Computed values

1. Cr1 Ge1 Zr1 (P-62m): PBEsol+DMFT largest lasting moment of a d shell in the paramagnet 1.795 μB, largest instantaneous moment of a d shell 2.659 μB, mass enhancement of the quasiparticles 3.070